First-principles data

| Crystal | Space group | Functional | Result |
|---|---|---|---|
| intermetallic CrNi$_5$ | P-62m | PBEsol+SOC | magnetic moment 0.28 μB per atom |
| scandium indium bismuth oxide Sc$_3$InBi$_2$O$_4$ | Amm2 | HSE | electronic density of states near the Fermi level (within about 0.4 eV) 0.115 states/eV per atom |